Computed values

Within rev-vdW-DF2, PhEt adsorbed on Ru(0001) (PhEt: ethylbenzene) is found to have a shortest adsorbate-to-substrate C–Ru bond distance of 2.14 Å and a longest C-C bond length in the adsorbate of 1.53 Å.